Simulation summary

Ni<sub>3</sub>Pt<sub>2</sub>Al<sub>4</sub> (C2/m) was studied in r2SCAN, where its permittivity at 633 nm (ε1) equals -4.5 and its permittivity at 633 nm (ε2) equals 13.

Within r2SCAN, YNb<sub>2</sub>Si<sub>2</sub> (I4/mmm) is found to have a permittivity at 633 nm (ε1) of 6.7 and a permittivity at 633 nm (ε2) of 25.

HfPdGa<sub>2</sub> (Pnma) was studied in r2SCAN, where its permittivity at 633 nm (ε1) equals 12 and its permittivity at 633 nm (ε2) equals 28.

Within r2SCAN, BaCu<sub>5</sub>ZnP<sub>2</sub> (P4/mmm) is found to have a permittivity at 633 nm (ε1) of 0.60 and a permittivity at 633 nm (ε2) of 15.

Within r2SCAN, BaCu<sub>4</sub>Ge<sub>2</sub> (Cmmm) is found to have a permittivity at 633 nm (ε1) of -2.9 and a permittivity at 633 nm (ε2) of 14.

Ga<sub>5</sub>Al<sub>7</sub> (C2/m) was studied in r2SCAN, where its permittivity at 633 nm (ε1) equals -64 and its permittivity at 633 nm (ε2) equals 15.

Ca<sub>3</sub>RuGa<sub>3</sub> (C2/m) was studied in r2SCAN, where its permittivity at 633 nm (ε1) equals -1.7 and its permittivity at 633 nm (ε2) equals 15.

Within r2SCAN+rVV10, Ba<sub>2</sub>GaBi<sub>4</sub> (I4/mmm) is found to have a permittivity at 633 nm (ε1) of -11 and a permittivity at 633 nm (ε2) of 11.